Calculated properties

compound & method & remark & activation energy Ea (reference: reactants adsorbed separately) [eV] \\
\hline
*MoH2 + *H → *MoH + *H2 on Mo(321) & optB88-vdW//rev-vdW-DF2 & the same calculation in rev-vdW-DF2 missed its lab check; only an estimate, as no saddle converged & 1.20 \\
cyclo[C(C(CH)(CH2))CH(O)CHC(C)CHCH](ads) + O(ads) → cyclo[C(C(C)(CH2))CH(O)CHC(C)CHCH](ads) + OH(ads) on Ru(0001) & rev-vdW-DF2 & this method missed its lab check & 1.54 \\